Computed values

In3PtIr2Y3 [P-62m] by r²SCAN → mean Bader charge (Y) 1.71 e, mean Bader charge (Ir) -1.95 e, mean Bader charge (Pt) -1.66 e, mean Bader charge (In) 0.14 e
OsHfAs [P-62m] by r²SCAN → mean Bader charge (Hf) 1.68 e, mean Bader charge (Os) -0.82 e, mean Bader charge (As) -0.85 e
AlGa3Sc3 [C2/m] by r²SCAN → mean Bader charge (Sc) 1.47 e, mean Bader charge (Ga) -1.73 e, mean Bader charge (Al) 0.77 e
Cu3BaTe3 [P63/m] by r2SCAN+rVV10 → mean Bader charge (Ba) 1.32 e, mean Bader charge (Cu) 0.15 e, mean Bader charge (Te) -0.59 e
ScCuS2 [C2/m] by r²SCAN → mean Bader charge (Cu) 0.54 e, mean Bader charge (Sc) 1.83 e, mean Bader charge (S) -1.19 e
Sr2RaAs2 [P-3m1] by r2SCAN+rVV10 → mean Bader charge (Ra) 1.36 e, mean Bader charge (Sr) 1.37 e, mean Bader charge (As) -2.05 e
AuRbTe [P63/mmc] by r2SCAN+rVV10 → mean Bader charge (Rb) 0.79 e, mean Bader charge (Au) -0.43 e, mean Bader charge (Te) -0.36 e
Al(OH)2At·2H2O [C2/c] by r2SCAN+rVV10 → mean Bader charge (Al) 2.61 e, mean Bader charge (O) -1.39 e, mean Bader charge (H) 0.60 e, mean Bader charge (At) -0.64 e
SnGa3Y2 [Pmm2] by r²SCAN → mean Bader charge (Y) 1.59 e, mean Bader charge (Ga) -0.74 e, mean Bader charge (Sn) -0.97 e
WV3Zr2 [R-3m] by r²SCAN → mean Bader charge (Zr) 1.15 e, mean Bader charge (V) -0.12 e, mean Bader charge (W) -1.93 e
Ba6As2ON [P21/c] by r2SCAN+rVV10 → mean Bader charge (Ba) 1.21 e, mean Bader charge (As) -1.94 e, mean Bader charge (O) -1.49 e, mean Bader charge (N) -1.86 e
PdPrP [P63/mmc] by r²SCAN → mean Bader charge (Pr) 1.70 e, mean Bader charge (Pd) -0.64 e, mean Bader charge (P) -1.06 e
TaSbO4 [Pc] by r²SCAN → mean Bader charge (Ta) 2.99 e, mean Bader charge (Sb) 2.06 e, mean Bader charge (O) -1.26 e
Hf2ON2 [P1] by r²SCAN → mean Bader charge (Hf) 2.49 e, mean Bader charge (O) -1.40 e, mean Bader charge (N) -1.79 e
CaY3Ni14 [R3m] by r²SCAN → mean Bader charge (Ca) 1.23 e, mean Bader charge (Y) 1.66 e, mean Bader charge (Ni) -0.44 e
Sr4As2Se [Fd-3m] by r2SCAN+rVV10 → mean Bader charge (Sr) 1.43 e, mean Bader charge (As) -2.08 e, mean Bader charge (Se) -1.58 e
NpPO4 [P21/c] by r2SCAN+U → mean Bader charge (Np) 2.32 e, mean Bader charge (P) 3.87 e, mean Bader charge (O) -1.55 e
Rb2Mg5Sb4 [Cmcm] by r2SCAN+rVV10 → mean Bader charge (Rb) 0.76 e, mean Bader charge (Mg) 1.54 e, mean Bader charge (Sb) -2.31 e
CsLiP2O6 [Fdd2] by r²SCAN → mean Bader charge (Cs) 0.92 e, mean Bader charge (Li) 0.91 e, mean Bader charge (P) 3.86 e, mean Bader charge (O) -1.59 e
RhCoLaP2 [I-4m2] by r²SCAN → mean Bader charge (La) 1.57 e, mean Bader charge (Co) 0.24 e, mean Bader charge (Rh) -0.38 e, mean Bader charge (P) -0.71 e
UCs2As2S6 [C2/m] by r2SCAN+rVV10 → mean Bader charge (Cs) 0.83 e, mean Bader charge (U) 2.16 e, mean Bader charge (As) 0.60 e, mean Bader charge (S) -0.84 e
InZnYSe3 [Cmcm] by r2SCAN+rVV10 → mean Bader charge (Y) 1.94 e, mean Bader charge (Zn) 0.69 e, mean Bader charge (In) 0.69 e, mean Bader charge (Se) -1.11 e
Zr3NiPd3As4 [Pm] by r²SCAN → mean Bader charge (Zr) 1.66 e, mean Bader charge (Ni) -0.08 e, mean Bader charge (Pd) -0.51 e, mean Bader charge (As) -0.84 e
AgTiF5 [C2/c] by r²SCAN → mean Bader charge (Ag) 0.88 e, mean Bader charge (Ti) 2.53 e, mean Bader charge (F) -0.68 e